r2SCAN on HSE06 geometries run on A-type lanthanum(III) oxide, V_O defect, charge -2, spin 1, on the O site with 4 La at a mean 2.39 Å, about C3v symmetry, nucleus: La with 6 O at 2.37 to 2.85 Å, 3.75 Å from the atom with the most spin, mean of 3 alike (remark: hardly checked against measurements for such a metal; the orbital term is left out, and may be large; the isotropic part lacks core polarization) finished: A_iso(¹³⁹La) = 54.9 MHz, b(¹³⁹La) (A∥ = a_iso + 2b) = -6.21 MHz